Computed values

Cd1 N4 Sn2 Zn1(010) (Pc, no. 7) was studied in r2SCAN+rVV10, where its γ_surf equals 1.73 J m⁻².
Within r2SCAN meta-GGA, Mg4Ag11Be (Amm2) is found to have a magnetization M of 0.00 μB/atom.
Within r2SCAN+rVV10, Cs1 Nb4 Sb4 Si4 (Cmmm, no. 65) is found to have an E_f of -0.41 eV atom⁻¹.
Within r2SCAN+rVV10, As4 Be1 Cd1 Si2 (I-4, no. 82) is found to have a shear modulus μ of 46 GPa and a Young's modulus (Y) of 115 GPa.
Within r2SCAN meta-GGA, orthorhombic FeSi2 is found to have a magnetization M of 0.00 μB/atom.
KC2PO4N4H6(010) (Fdd2, no. 43) was studied in r2SCAN meta-GGA, where its γ_surf equals 0.28 J m⁻².
Within HSE06 hybrid DFT, La3 O24 Th1 W6 (P1, no. 1) (spin-unpolarized) is found to have a computed energy band gap of 2.17 eV.
In1 Ru3 Sc4 (P4/mmm, no. 123) was studied in r2SCAN meta-GGA, where its incompressibility equals 129 GPa.